First-principles data

1. Hg-1212 in No. 123, (101)-oriented surface, CuO termination above Ba, from the bulk band edges: hybrid DFT (HSE06) ionization energy 4.0 eV
2. molybdenum difluoride dioxide in No. 63: hybrid DFT (HSE06) computed band gap of the monolayer 4.30 eV